Calculated properties

gaseous SbCl3(SMe2), name: trichloro(dimethyl sulfide)antimony by G0W0@ωB97X-D3(BJ)//ωB97X-D3(BJ) → IE of occupied level 1, numbered from the top with degenerate levels merged 9.2 eV